First-principles data

hydroxylated α-Al2O3(0001), with 15.3 bridging OH per nm², band of the skeletal bend at Al bonded to six O (mixed with the Hf-O stretch of O bonded to two Al and Hf; Al-O stretch of O bonded to two Al and Hf; one mode per cell) at the reacting site before the step O-H* + O-HfCl3* → (O)2HfCl2* + HCl (earlier: HfCl4 binds at O-H and loses Cl as HCl), 1.4 nm² cell by r2SCAN+rVV10 (remark: not checked against measurements) -> infrared intensity (per cell, field normal to the surface) 95 km/mol
low-cristobalite SiO2(101) (single-silanol coverage: 4.9 nm⁻²), band of the skeletal bend at Mo bonded to five C and O (mixed with the skeletal bend at C bonded to Mo and O; one mode per cell) at the reacting site after the step Mo(CO)6 → Mo(CO)5* + CO, 1.6 nm² cell by r2SCAN+rVV10 (remark: not checked against measurements; the product may have lower forms) -> infrared intensity (per cell, field normal to the surface) 29 km/mol
Si(100)-(2×1), with one OH and one H on each dimer, and every OH on the same side of the row, band of the rock of CH3 bonded to Si (mixed with the antisymmetric Si-C stretch of CH3 bonded to Si; the 2nd highest in wavenumber of 3 such; 2 modes per cell) at the reacting site after the step O-H* + SiMe3(NMe2) → O-SiMe3* + HNMe2, 1.2 nm² cell by rev-vdW-DF2 (remark: not checked against measurements; the product may have lower forms) -> infrared intensity (per cell, field normal to the surface) 1.5 km/mol
H-passivated Ge(100)-2×1 surface made up of H–Ge–Ge–H dimers, band of the bend of GeH bonded to three Ge (2 modes per cell) at the reacting site after the step Ge-H* + HfCl4 → Ge-HfCl3* + HCl, 1.3 nm² cell by rev-vdW-DF2 (remark: not checked against measurements; the product may have lower forms) -> infrared intensity (per cell, field normal to the surface) 0.7 km/mol
(0001) surface of β-Si3N4 bearing 6.0 NH2 and 6.0 NH per square nanometer, band of the symmetric N-H stretch of weakly hydrogen-bonded NH2 bonded to Hf and Si (one mode per cell) at the reacting site after the step N-HfCl3* + NH3 → N-HfCl2(NH2)* + HCl (earlier: HfCl4 binds at N-H and loses Cl as HCl), 1.5 nm² cell by DFT (PBEsol) (remark: not checked against measurements; the product may have lower forms; rough, from few k-points) -> infrared intensity (per cell, summed over both in-plane directions) 83 km/mol
NH2/H-terminated AlN(10-10) (one NH2 on each surface Al, one H on each surface N), band of the bend of NH bonded to three Al (the higher in wavenumber of 2 such; one mode per cell) at the reacting site before the step N-H* + MoO2Cl2 → N-MoO2Cl* + HCl, 0.9 nm² cell by rev-vdW-DF2 (remark: not checked against measurements) -> infrared intensity (per cell, field normal to the surface) 0.0 km/mol
4H-SiC(0001) with each surface Si atom singly terminated by hydrogen, band of the bend of SiH bonded to three C (8 modes per cell) at the reacting site before the step Si-H* + SiMe3(NMe2) → Si-SiMe3* + HNMe2, 1.0 nm² cell by DFT (PBEsol) (remark: not checked against measurements; rough, from few k-points) -> infrared intensity (per cell, summed over both in-plane directions) 2700 km/mol
aminated monoclinic HfO2(001), with 3.8 bridging NH2 and 3.8 bridging OH per nm², band of the antisymmetric N-H stretch of NH2 bonded to two Hf (4 modes per cell), 1.1 nm² cell by DFT (PBEsol) (remark: not checked against measurements) -> infrared intensity (per cell, field normal to the surface) 7.6 km/mol